Simulation summary

| Compound | Symmetry | Functional | Remark | Result |
|---|---|---|---|---|
| AgCrF<sub>4</sub> | Cmmm, #65 | r2SCAN+U | - | mean combined spin moment of each Cr atom and the polarization it induces 3 Bohr magnetons |
| La<sub>2</sub>GeRuO<sub>8</sub> | C2, #5 | r2SCAN | - | mean combined spin moment of each Ru atom and the polarization it induces 2 Bohr magnetons |
| Ti2PdPt | Cmmm | r2SCAN | - | mean combined spin moment of each Ti atom and the polarization it induces 0.77 Bohr magnetons |
| LiFeI<sub>4</sub> | P-42c, #112 | r2SCAN+U+rVV10 | - | mean combined spin moment of each Fe atom and the polarization it induces 5 Bohr magnetons |
| AgFeF<sub>5</sub> | C2/c, #15 | r2SCAN+U | - | mean combined spin moment of each Ag atom and the polarization it induces 1 Bohr magnetons; mean combined spin moment of each Fe atom and the polarization it induces 5 Bohr magnetons |
| AcIrF<sub>7</sub> | P2<sub>1</sub>, #4 | r2SCAN | - | mean combined spin moment of each Ir atom and the polarization it induces 1 Bohr magnetons |
| Mg<sub>2</sub>CrV<sub>3</sub>O<sub>8</sub> | R-3, #148 | r2SCAN+U | - | mean combined spin moment of each Cr atom and the polarization it induces 3 Bohr magnetons; mean combined spin moment of each V atom and the polarization it induces 2 Bohr magnetons |
| TaV<sub>2</sub>Sn | P4/mmm, #123 | r2SCAN | - | mean combined spin moment of each V atom and the polarization it induces 1.59 Bohr magnetons |
| Rb<sub>2</sub>CoCrSe<sub>4</sub> | Fddd, #70 | r2SCAN | With all its spins parallel, the crystal lies 36 meV per spin above this order in r2SCAN+rVV10, which is far less than in the model. So its spins don't follow the model, and none of these values can be relied on | mean combined spin moment of each Co atom and the polarization it induces 2.74 Bohr magnetons; mean combined spin moment of each Cr atom and the polarization it induces 1.78 Bohr magnetons |
| KCdRuCl<sub>6</sub> | P312, #149 | r2SCAN+rVV10 | - | mean combined spin moment of each Ru atom and the polarization it induces 1 Bohr magnetons |
| Ba2NiF6 | Cmce | r2SCAN+U | - | mean combined spin moment of each Ni atom and the polarization it induces 2 Bohr magnetons |
| NdMn<sub>3</sub>V<sub>4</sub>O<sub>12</sub> | R-3, #148 | r2SCAN+U | - | mean combined spin moment of each Mn atom and the polarization it induces 4 Bohr magnetons |
| Na<sub>2</sub>Li<sub>2</sub>IrO<sub>4</sub> | C2/m, #12 | r2SCAN | - | mean combined spin moment of each Ir atom and the polarization it induces 1 Bohr magnetons |
| CaFeIrSi<sub>2</sub> | I-4m2, #119 | r2SCAN | - | mean combined spin moment of each Fe atom and the polarization it induces 1.93 Bohr magnetons |
| ScV6Sn4 | R-3m | r2SCAN | With all its spins parallel, the crystal lies 40 meV per spin above this order in r2SCAN, which is far more than in the model. So its spins don't follow the model, and none of these values can be relied on | mean combined spin moment of each V atom and the polarization it induces 0.89 Bohr magnetons |
| SrScIrO<sub>6</sub> | P312, #149 | r2SCAN | - | mean combined spin moment of each Ir atom and the polarization it induces 1.98 Bohr magnetons |